amorphous InGaZnO4 quenched at 270 K/ps, O atom (bonded to 2 In and 1 Ga; 3.77 Å from the defect) at interstitial H (charge +1; as a hydroxyl; nearest metals Ga at 2.4 Å, In at 2.6 Å, In at 2.8 Å, Zn at 2.9 Å and Ga at 3.1 Å) by r2SCAN meta-GGA (remark: not checked against measurements; a learned potential made the glass; without the cell's charged background, about 0.2 eV higher per unit of positive charge; with the core hole its sign may differ) -> O 1s binding energy shift in the initial-state approximation, relative to the O mean in the pristine film -0.30 eV, ΔE_B(O 1s, initial state) with respect to the same site in the defect-free cell 0.12 eV